Computed values

MS-PBEl run on ScPd2In2(0001) [P-3m1, trigonal], 10.9 Å film finished: work function = 4.0 eV
HSE06 hybrid DFT run on Y2CoNiB2N2 [P-4m2, tetragonal], neutral antisite Co on the N sublattice (Co_N), 32-atom cell finished: density of states within about 0.4 eV of the Fermi level = 0.253 states/eV per atom
DFT (PBEsol) run on AcScTeO6(11-20) [P312, trigonal], 10.7 Å film finished: surface energy = 1.2 J/m²
DFT (PBEsol) run on LiInF3(001) [P-1, triclinic], 13.2 Å film finished: work function = 5.4 eV